{"compound": "W31N48", "space_group": "P-31m", "method": "r2SCAN meta-GGA", "remark": "the magnetic order is undecided", "magnetic moment [μB/atom]": 0.01}
{"compound": "SrRu2O6", "space_group": "P-31m", "system": "u: 2.3, j: 0.28, bands: r2scan, kelvin: 600", "method": "r2SCAN+DMFT on the frontier bands at 600 K with U = 2.3 eV and J = 0.28 eV, paramagnetic", "paramagnet's lasting local moment along one axis by DMFT on the frontier bands [μB]": 2.8}
{"compound": "Hf3ZrNi4", "space_group": "Imm2", "method": "r2SCAN meta-GGA", "density [g/cm³]": 11.10, "energy above competing phases [meV/atom]": 1, "cohesive energy [eV/atom]": 5.91, "states at Fermi level [per eV per atom]": 0.52}
{"compound": "MgVO2", "space_group": "P2/c", "system": "(101) surface plane", "method": "r2SCAN meta-GGA", "surface energy [J/m2]": 1.25}
{"compound": "Al4RhF15", "space_group": "R-3", "method": "r2SCAN meta-GGA", "volume [Å³/atom]": 10.8}
{"compound": "MoO3 (molybdenum trioxide)", "space_group": "R3c", "system": "H in an interstitial position", "method": "the study of a defect in HSE06 (with r2SCAN's lattice and size correction)", "interstitial hydrogen's donor level below the conduction-band bottom, by HSE06 [eV]": 0.93, "defect's acceptor level by HSE06, above the valence-band top [eV]": 3.68, "defect's deepest level by HSE06, from the nearer band edge [eV]": 0.93, "formation energy of interstitial H⁺ at the valence-band top, from H2 gas, by HSE06 [eV]": -2.76}
{"compound": "Re23OsAl24Si24", "space_group": "Amm2", "system": "compare: mixture", "method": "GGA-PBEsol", "volume in PBEsol [Å³ per atom]": 13.40, "formation energy in PBEsol [eV per atom]": -0.472}
{"compound": "LiNiVO4 (lithium nickel vanadate)", "space_group": "Imma", "method": "r2SCAN meta-GGA", "bulk modulus [GPa]": 142}
{"compound": "Ba2Nb2O5N", "space_group": "Pm", "method": "r2SCAN meta-GGA", "surface energy of the lowest termination of the easiest face [J/m²]": 0.48}
{"compound": "GeSi", "space_group": "P-6m2", "method": "r2SCAN+rVV10", "shear modulus [GPa]": 62, "Young's modulus [GPa]": 150}
{"compound": "Sc2TaS6", "space_group": "R-3", "system": "(10-17) surface plane", "method": "r2SCAN+D4", "work function [eV]": 5.80}
{"compound": "Sr3Cu2Sc2O5Te2", "space_group": "I4/mmm", "method": "r2SCAN meta-GGA", "volume [Å³/atom]": 17.3}
{"compound": "half-Heusler MgCuSb", "system": "(110) surface plane, slab: large", "method": "r2SCAN meta-GGA", "adsorption energy of H by r2SCAN [eV]": -0.41, "adsorption energy of CO by r2SCAN [eV]": -0.99, "adsorption energy of H less that of CO by r2SCAN [eV]": 0.58}
{"compound": "Cu4CdZnGe2O8", "space_group": "P2/c", "method": "HSEsol", "formation energy [eV/atom]": -1.21}
{"compound": "CaSc2O4", "space_group": "Pnma", "system": "(010) surface", "method": "G0W0 from r2SCAN, with the vacuum from r2SCAN", "ionisation energy by G0W0 [eV]": 6.43, "electron affinity by G0W0 [eV]": 0.34}
{"compound": "Pt2NiAl", "space_group": "I4/mmm", "method": "r2SCAN+rVV10", "magnetic moment [μB/atom]": 0.00}
{"compound": "Lu2Sc3O7", "space_group": "C2/m", "system": "(101) surface plane", "method": "r2SCAN meta-GGA", "surface energy [J/m2]": 1.37}
{"compound": "Ag16Mg7PdSi8Se32", "space_group": "P1", "method": "HSEsol", "magnetic moment [μB/atom]": 0.00}
{"compound": "HfCu6Zn2Al2Si2", "space_group": "Immm", "system": "(010) surface plane", "method": "r2SCAN meta-GGA", "adsorption energy of whole NH3 in r2SCAN [eV]": -1.30}
{"compound": "Rb2CuVSe4", "space_group": "Fddd", "method": "r2SCAN+rVV10", "magnetic moment [μB/atom]": 0.00}
{"compound": "BeZnSn2As4", "space_group": "I-4", "method": "r2SCAN meta-GGA", "formation energy [eV/atom]": -0.25}
{"compound": "Ti6Ta2Co17Al6Si", "space_group": "Fm-3m", "method": "r2SCAN meta-GGA", "shear modulus [GPa]": 113, "Young's modulus [GPa]": 284}
{"compound": "Ta6WFe6", "space_group": "R-3m", "system": "(10-11) surface", "method": "r2SCAN meta-GGA", "surface energy [J/m2]": 3.01}
{"compound": "WP (tungsten phosphide)", "space_group": "I4_1md", "method": "r2SCAN meta-GGA", "formation energy [eV/atom]": -0.27}